First-principles data

formula	system	method	remark	isotropic ²⁷Al hyperfine coupling a [MHz]	axial ²⁷Al hyperfine coupling b (A∥ = a + 2b) [MHz]
wurtzite AlN	Zr–Hf defect pair (Zr_Al–Hf_Al), charge +1, spin 1/2, about C1 symmetry, nucleus: Al with 4 N at 1.87 to 1.91 Å, 3.09 Å from the atom with the most spin	r2SCAN on HSE06 geometries	the isotropic part lacks core polarization	-5.64	3.43